r²SCAN predicts that Zn2SiSeS3 (P1, #1) has a V/N of 20.8 Å^3/atom.

r²SCAN predicts that LaAuZnSb2 (P3m1, #156) has an a-axis lattice constant of 4.607 Å, a unit cell dimension c of 7.583 Å, a crystal density of 7.683 g/cm3 and a mean nearest-neighbour distance of 2.787 Å.